[r²SCAN with HSE06 band edges] rhombohedral InScY2S6 in No. 146, Mn-for-Sc substitution: PL band width W(300 K) for electron capture by the 0 state = 0.41 eV
[r²SCAN with HSE06 band edges] orthorhombic CdCu2SiTe2S2 in No. 42, P-for-Si substitution: PL FWHM (300 K, hole capture, initial charge 0) = 0.33 eV
[r²SCAN with HSE06 band edges] orthorhombic WLu2O6 in No. 19, H interstitial: PL FWHM (300 K, hole capture, initial charge 0) = 0.66 eV
[r²SCAN with HSE06 band edges] rhombohedral YOF in R-3m, Mg on Y's site: PL band width W(300 K) for electron capture by the 0 state = 0.83 eV